DFT results

When the neutral Si vacancy (VSi) (site 1 of 2) in O8ScSi2Ta in I-4m2 (36-atom supercell, elemental reference states) is calculated with rSCAN (remark: doubtful: it includes the strain energy of another functional's geometry), the formation energy is 12.73 eV.
We ran PBE+D3(BJ) on ordered HfTe1.5Se0.5 in P3m1 and found that its volume per atom is 27.5 Å3/atom.
When the (010) surface plane of GeMo2Si5V in Cm (4.5 Å thick) is calculated with GGA-PBEsol, the γ_surf is 2.18 J/m^2.
When the (11-20) surface plane of MoN4Zr3 in P-6m2 (7.8 Å thick) is calculated with r²SCAN, the electronic DOS in a window of about ±0.2 eV centered on the Fermi energy is 0.555 states/eV per atom.